{"compound": "Rb2NaMnH6", "space_group": "P-3m1", "method": "MACE-MPA-0+D3(BJ) (machine-learned potential)", "G_VRH [GPa]": 9.34, "Young's modulus E in the Hill approximation [GPa]": 23.91, "C11 [GPa]": 35.28, "C12 [GPa]": 12.53, "C13 [GPa]": 1.20, "C33 [GPa]": 64.57}
{"compound": "rocksalt MnS", "method": "PET-OMat-S (machine-learned potential)", "G_VRH [GPa]": 51.71, "Young's modulus E in the Hill approximation [GPa]": 121.3, "C11 [GPa]": 148.1, "C12 [GPa]": 18.53, "C44 [GPa]": 44.45, "ν_VRH": 0.173, "experiment": "C11 143 GPa (NaCl structure), C12 74 GPa (NaCl structure), C44 52 GPa (NaCl structure)"}
{"compound": "SnHgAgLiS3Te", "space_group": "P1, No. 1", "method": "DFT (PBEsol)", "G_VRH [GPa]": 14.69, "Young's modulus E in the Hill approximation [GPa]": 39.42, "maximum zone-centre vibrational frequency of the computational cell [cm-1]": 368.9, "alloy formation enthalpy from the Cm parent compounds Ag2HgSnS3Te and Li2HgSnS3Te [meV/atom]": -2.302, "ν_VRH": 0.342, "longitudinal wave velocity of the polycrystalline aggregate [km/s]": 3.348}
{"compound": "YRhCd4", "space_group": "F-43m", "method": "SOGGA", "G_VRH [GPa]": 51.22, "Young's modulus E in the Hill approximation [GPa]": 131.6, "C11 [GPa]": 168.6, "C12 [GPa]": 68.28, "C44 [GPa]": 51.94, "maximum zone-centre vibrational frequency of the computational cell [cm-1]": 275.7}
{"compound": "Zr2HfS6", "space_group": "P-31m, No. 162", "method": "r²SCAN+D3(BJ)", "G_VRH [GPa]": 26.62, "Young's modulus E in the Hill approximation [GPa]": 64.99, "C11 [GPa]": 147.2, "C12 [GPa]": 28.87, "C13 [GPa]": 8.55, "C33 [GPa]": 38.58}
{"compound": "Al8N4As3P", "space_group": "Cm", "method": "SevenNet-l3i5 (machine-learned potential)", "G_VRH [GPa]": 36.32, "Young's modulus E in the Hill approximation [GPa]": 96.07, "maximum zone-centre vibrational frequency of the computational cell [cm-1]": 555.7, "alloy formation enthalpy from the Pmn21 parent compounds Al2NP and Al2NAs [meV/atom]": -0.054, "ν_VRH": 0.322, "Vickers hardness predicted by an empirical model [GPa]": 5.485}
{"compound": "Ti3FeRu5Si3", "space_group": "Imm2", "method": "r2SCAN meta-GGA", "G_VRH [GPa]": 148.9, "Young's modulus E in the Hill approximation [GPa]": 375.5, "alloy formation enthalpy from the Fm-3m parent compounds TiFe2Si and TiRu2Si [meV/atom]": 18.61, "ν_VRH": 0.261, "longitudinal wave velocity of the polycrystalline aggregate [km/s]": 7.387, "transverse acoustic velocity v_T in polycrystalline form [km/s]": 4.202}
{"compound": "Sn6Cu3Co", "space_group": "P2_1/c, No. 14", "method": "PET-OMat-S (machine-learned potential)", "G_VRH [GPa]": 24.49, "Young's modulus E in the Hill approximation [GPa]": 66.00, "ν_VRH": 0.347, "longitudinal wave velocity of the polycrystalline aggregate [km/s]": 3.655, "transverse acoustic velocity v_T in polycrystalline form [km/s]": 1.768, "elastic Debye temperature θ_D [K]": 216.6}